{"formula": "YHf2Re6", "sg": "Cmcm", "xc": "r²SCAN", "volume [Å³ per atom]": 17.6}
{"formula": "NdIr2Si2", "sg": "P4/nmm", "case": "(113) surface", "xc": "r²SCAN", "surface energy [J/m²]": 1.81}